Calculated properties

formula & space group & case & theory & remark & highest phonon wavenumber at q = 0 (without LO–TO splitting) [1/cm] \\
\hline
titanium nitride & - & +2% (001) biaxial strain, out-of-plane dimension fixed & MEAM (force field) & without LO-TO splitting & 501 \\
TaMo3C4 & Pm-3m & - & r2SCAN meta-GGA & without LO-TO splitting & 607 \\